Calculated properties

BaGe4O9 (P321), at 300 K; r2SCAN; median vg (heat carriers, highest-κ direction): 1.8 km/s; median relaxation time of heat-carrying phonons along the highest-κ direction: 7.4 ps
Zn2KRbSb2 (P-3m1), 300 K; r2SCAN+rVV10; median vg (heat carriers, highest-κ direction): 1.7 km/s; median relaxation time of heat-carrying phonons along the highest-κ direction: 10 ps
BeNaSb (P63/mmc), 300 K; r2SCAN; median vg (heat carriers, highest-κ direction): 2.3 km/s; median relaxation time of heat-carrying phonons along the highest-κ direction: 12 ps
BaB2S4 (P21/c), 600 K; r2SCAN; median speed of heat-carrying phonons along the lowest-κ direction: 1.6 km/s; median phonon lifetime (heat-carrying modes, minimum-κ direction): 7.7 ps